Calculated properties

## Ni-Pd-Cu compound Ni2PdCu3 (space group R-3m)
DFT-r2SCAN results
Vzz at the Pd nucleus: 0.34 ×10²¹ V/m²
EFG asymmetry parameter η at the Pd site: 0.00
magnitude of CQ(Pd): 5.48 MHz
Pd NQR frequency ν_NQR (highest line): 1.64 MHz
Vzz at the Cu nucleus: 1.72 ×10²¹ V/m²
EFG asymmetry parameter η at the Cu site: 0.63

## Ba2GaZrTe5 (barium gallium zirconium telluride) (space group Cmc2_1)
r2SCAN+rVV10 results
minimum Ga–Te interatomic distance: 2.59 Å
minimum Zr–Te interatomic distance: 2.84 Å
minimum Ba–Te interatomic distance: 3.45 Å

## PtZnGe (platinum zinc germanide) (space group F-43m)
DFT-r2SCAN results
unscreened free-electron (Drude) plasma energy: 7.90 eV
lowest volume plasmon energy Ep: 15.42 eV
plasmonic quality factor −ε1/ε2 at 633 nm: 2.4
fraction of incident sunlight absorbed by an opaque specimen: 25 %
luminous transmittance of a 10 nm thick film: 54 %
⟨ε2^inter⟩ (800–2500 nm): 25

## BaEuCu2Se2F2 (space group P4mm)
DFT-r2SCAN results
ΔE_hull: 30 meV atom⁻¹
energy of cohesion: 4.57 eV atom⁻¹
density: 6.67 g/cm3

## Nb6Pd5Au (space group Immm)
DFT-r2SCAN results
free-carrier plasma frequency: 5.87 eV
Fermi velocity vF (rms): 6.00 ×10⁵ m/s
ρ0λ product: 9.11 ×10⁻¹⁶ Ω m²
lowest free-carrier plasma energy: 5.82 eV
maximum plasma frequency: 5.97 eV
figure of merit ρλ along the optimal transport axis: 8.66 ×10⁻¹⁶ Ω m²

## BaMgCr2O8 (barium magnesium chromium oxide) (space group P-3m1)
DFT-r2SCAN results
electron density-of-states effective mass: 10 m_0
effective density of states in the conduction band at room temperature: 8e+20 cm^-3
energy separation to the next conduction band: 0.00 eV
effective mass of a hole (m*h): 2.4 m_0
effective hole mass for density of states calculations: 4.2 m_0
effective valence band density of states (300 K): 2.1e+20 cm^-3

## Ti-Cr-Ir compound Ti3CrIr2 (space group P4/mmm)
DFT-r2SCAN results
color coordinate L*: 79
CIE a*: 0.00
color parameter b*: 2
CIELAB chroma: 2

## Y-Th-Os-Ga compound YThOsGa (space group Amm2)
DFT-r2SCAN results
imaginary dielectric function ε2 (interband only) at 0.5 eV: 56
imaginary dielectric function ε2 (interband only) at 0.75 eV: 48
imaginary dielectric function ε2 (interband only) at 1 eV: 36
imaginary dielectric function ε2 (interband only) at 1.25 eV: 37
imaginary dielectric function ε2 (interband only) at 1.5 eV: 36
imaginary dielectric function ε2 (interband only) at 2 eV: 22